DFT results

Formula & Symmetry & System & Method & Tensile surface stress averaged over directions [N/m] \\
\hline
Ca$_2$MnPt$_3$Ge$_4$ & P$\bar{4}$m2 & (1 1 2)-oriented surface, outermost layer PtGe, subsurface Ca$_2$MnPtGe$_2$ & r²SCAN & 1.3 \\
Ti$_3$ZnC & Pm$\bar{3}$m & (1 1 0)-oriented surface, outermost layer a half layer of Ti, subsurface TiZnC & r²SCAN & 1.6 \\
Hf$_7$TiO$_{16}$ & P$\bar{1}$ & (0 1 $\bar{1}$)-oriented surface, outermost layer 2 O, subsurface 2 O and HfTiO$_2$ & r²SCAN & -0.2 \\
YAuSn & P6$_3$mc & (10$\bar{1}$0)-oriented surface, outermost layer AuSn, subsurface 2 Y & r²SCAN & 1.2 \\